First-principles data

Calculations on the (0 1 0) TlCdSb surface (space group No. 62) (9.9 Å thin film) with r²SCAN yield a mean nearest-neighbour distance of 2.964 Å, a slab thickness d between the centres of the outermost atoms of 7.633 Å and a minimum nearest-neighbour distance of 2.788 Å.
With r²SCAN, we obtain for a neutral O interstitial in Sc10Ga3Bi3 (space group No. 189) (32-site supercell) a maximum host-atom displacement Δr_max of 0.184 Å.